Computed values

crystal & symmetry & functional & result \\
\hline
CoIr$_3$ & Pm$\bar{3}$m & DFT-r2SCAN & bulk modulus B$_0$ 318 GPa \\
monoclinic CaGa$_2$O$_4$ & - & an optimally tuned hybrid (PBE-based, with a spin-orbit correction) & calculated E$_g$^dir − E$_g$ (optimally tuned hybrid) 0.00 eV \\